the reaction CCHCH(O)CHC* → CCHCHCHC* + O* on Ir(111) / harmonic transition-state theory on rev-vdW-DF2 (remark: this method missed its lab check on barriers) / log10(k<sub>1</sub>/s⁻¹), forward step, T = 200 °C: 7.8 / log10(k<sub>1</sub>/s⁻¹), forward step, T = 300 °C: 8.8 / log10(k<sub>1</sub>/s⁻¹), forward step, T = 400 °C: 9.5 / log10 of the reverse reaction rate per site in s⁻¹ at unit coverages and 300 °C: 1.1
reaction CO* → C* + O* on Al-terminated θ-CuAl2(001) precovered with 10.9 O per nm², cell cross-section 1.46 nm^2 / harmonic transition-state theory on rev-vdW-DF2 (remark: this method missed its lab check on clean surfaces' barriers; the surface itself rearranges; the layer rearranges into a higher form than its reference, and a lower one may exist; an adsorbed state may be short-lived; the layer has a lower arrangement that the search missed; the saddle has no imaginary mode on a rigid slab; may include a further rebuilding of the surface; the saddle is mainly another motion than the bond's breaking) / log10(k<sub>1</sub>/s⁻¹), forward step, T = 200 °C: 7.3 / log10(k<sub>1</sub>/s⁻¹), forward step, T = 300 °C: 8.2 / log10(k<sub>1</sub>/s⁻¹), forward step, T = 400 °C: 8.9
H abstraction from CH<sub>3</sub>C(CH<sub>2</sub>)CH<sub>2</sub>* by the Ru(0001) surface to give tmm* + H*, tmm: trimethylenemethane / harmonic transition-state theory on rev-vdW-DF2 (remark: this method missed its lab check on barriers) / log10(k<sub>1</sub>/s⁻¹), forward step, T = 200 °C: 9.9 / log10(k<sub>1</sub>/s⁻¹), forward step, T = 300 °C: 10.5 / log10(k<sub>1</sub>/s⁻¹), forward step, T = 400 °C: 11.0 / log10 of the reverse reaction rate per site in s⁻¹ at unit coverages and 300 °C: 6.3
Al(C<sub>2</sub>H<sub>5</sub>)<sub>2</sub>Cl* dissociation to Al(C<sub>2</sub>H<sub>5</sub>)<sub>2</sub>* + Cl* on the IrAl(110) surface exposing both Al and Ir / harmonic transition-state theory on optB88-vdW//rev-vdW-DF2 (remark: the same calculation in rev-vdW-DF2 missed its lab check on barriers) / log10(k<sub>1</sub>/s⁻¹), forward step, T = 200 °C: 9.5 / log10(k<sub>1</sub>/s⁻¹), forward step, T = 300 °C: 10.1 / log10(k<sub>1</sub>/s⁻¹), forward step, T = 400 °C: 10.4 / log10 of the reverse reaction rate per site in s⁻¹ at unit coverages and 300 °C: 12.1 / log10 of the reactive sticking coefficient at 300 °C: 0.0